First-principles data

| Crystal | Space group | System | Theory | Remark | Result |
|---|---|---|---|---|---|
| Cu2HgSiSe4 | I-42m | neutral Hg vacancy, 32-atom cell, from the pure elements | r2SCAN meta-GGA | - | formation energy 0.89 eV |
| orthorhombic PtCoFe₂La₂B₄ | C222 | - | HSE06 hybrid DFT | doubtful: the average over energy may be far from the value at the Fermi level itself, and can even change the other way | N(E) within ~0.4 eV of EF 0.252 states/eV per atom |
| Zr4CoNi | I422 | neutral Ni vacancy, 24-atom cell, from the pure elements | HSE06 hybrid DFT | doubtful: it includes the strain energy of another functional's geometry | formation energy 2.19 eV |
| trigonal Nb₃Ta₅C₂N₂ | P3m1 | v_Ta× center (site 3 of 5), simulation box of 48 atoms | r2SCAN meta-GGA | - | N(E) within ~0.4 eV of EF 0.385 states/eV per atom |
| triclinic Cu₅Pt₆ | P1 | Co_Cu center (site 4 of 5), site fraction 1/15 | r2SCAN+rVV10 | - | N(E) within ~0.4 eV of EF 0.690 states/eV per atom; spin polarization near EF -5.68 %; net magnetic moment of the simulation cell (spin only) 3.09 μB; max. atomic spin moment ms 2.267 μB |
| monoclinic TiZrS₄ | P2/m | freestanding sheet, 2 layers thick | BEEF-vdW | - | ionization potential (IP) 6.51 eV |
| PbS2 | Pnnm | - | r2SCAN meta-GGA | - | formation energy -0.38 eV atom⁻¹ |
| triclinic Zr₃Hf₃CN₃ | P1 | Sn_Zr center (next to 2 C and 4 N), site fraction 1/9 | BEEF-vdW | doubtful: it includes the strain energy of another functional's geometry | ΔE_sub 5.47 eV |